{"formula": "a-SiO2 with 4.1 F/nm²", "case": "ligand transfer F* + AlCl3 → Cl* + AlFCl2, which hands Cl to a top Si atom (originally bonded to 3 O and 1 F), lateral cell area of 1.45 nm²", "xc": "HSE06-D3(BJ)//r2SCAN+rVV10", "remark": "r2SCAN+rVV10 missed its lab check on barriers; a higher saddle may lie on the way; one patch of a glass that a learned potential made; the surface is metastable, as it has a lower form", "activation energy from the adsorbed state [eV]": 1.11, "relative energy of the transition state, with the separated reactants as zero [eV]": 0.17, "activation energy of the reverse reaction, measured from the adsorbed products [eV]": 0.85, "Ea,overall (largest rise from any state to a later one, incl. desorption) [eV]": 1.25}